Simulation summary

Within PET-OMat-S (machine-learned potential), monoclinic Cr1 Nb1 Si6 Ta4 in No. 10 is found to have a softest optical mode frequency at q = 0 (negative if unstable) of -91.87 cm-1. rhombohedral Au1 Cu3 S2 in No. 155 (+1.5% [0001] uniaxial strain) was studied in N12-SX, where its computed electronic band gap equals 2.0 eV. monoclinic Co1 Cs2 F1 S1 Se1 in No. 8 was studied in r²SCAN+rVV10, where its atomic volume equals 23 Å³/atom. rhombohedral Li1 Po2 Y1 in No. 166 was studied in DFT (PBEsol), where its lattice parameter along the a axis equals 4.374 Å, its c equals 21.40 Å, its ρ equals 7.219 g/cm^3 and its average nearest-neighbour interatomic distance equals 3.071 Å. Within r²SCAN+rVV10, orthorhombic Cd2 Se1 Te1 in No. 59 is found to have a computed electronic band gap of 0.0 eV. rhombohedral Cr1 F6 Pb1 in No. 166 (at the lattice parameters of PbRhF6) was studied in DFT (PBEsol), where its near-Fermi-level density of states (DOS, window half-width ≈ 0.2 eV) equals 0.807 states/eV per atom, its spin polarization around the Fermi energy equals 100 % and its maximum site-projected spin moment equals 1.921 μB. Within HSE06 hybrid DFT, monoclinic Hg1 Mg2 S4 Zn1 in No. 8 (under biaxial strain of -1.5% in the (010) plane) is found to have an atomic volume of 22 Å³/atom. Within MACE-MPA-0 (machine-learned potential), orthorhombic Cu1 O1 Sc3 in No. 63 is found to have an atomic volume of 16 Å³/atom.